Calculated properties

ordered crystalline ZnGaInO₄, migration of the Mn interstitial, +3 charge state, unpaired electrons: 4 | r²SCAN (remark: In r2SCAN a form with the displaced host atom further from the guest, or the host further rearranged, lies up to 0.1 eV below the lowest compact form) | migration barrier height along [0 1 0]: 1.12 eV | upper-bound estimate of the (0 0 1) in-plane migration energy barrier: 1.47 eV | upper limit on E_mig for 3D diffusion: 2.59 eV
YAG (Y3Al5O12) in Ia-3d, La on Al's site, site 16a at 0 0 0 | r2SCAN with HSE06 band edges (remark: further charges may be stable) | transition level ε(+/0) measured from the VBM: 0.96 eV | transition level ε(+/0) measured down from the CBM: 5.30 eV